First-principles data

Task: estimate the ωB97X-D3(BJ) result for the reaction of Al(CH3)Cl2 with HCl to form AlCl3 and CH4 in the gas phase.
Answer: r(Al–Cl) for the bond formed in the first product 2.07 Å, Al-Cl Mayer BO (bond formed, product 1) 1.27, Hirshfeld charge q(Al) in the first product 0.54 e, length of the newly formed H–C bond in the second product 1.10 Å and MBO of the newly formed H–C bond in product 2 1.00

Task: estimate the ωB97X-D3(BJ) result for the gas-phase ligand-exchange reaction Al(C$_{2}$H$_{5}$)Cl$_{2}$ + Zn(C$_{2}$H$_{5}$)$_{2}$ → Al(C$_{2}$H$_{5}$)$_{2}$Cl + Zn(C$_{2}$H$_{5}$)Cl.
Answer: R_Al–Cl (reacting bond in reactant 1) 2.09 Å, MBO(Al–Cl) for the reacting bond in the first reactant 1.20, first reactant's Hirshfeld charge on aluminum 0.55 e, length of the reacting Zn–C bond in the second reactant 1.96 Å, Zn-C Mayer BO (reacting bond, reactant 2) 0.97 and Hirshfeld charge on Zn in the second reactant 0.48 e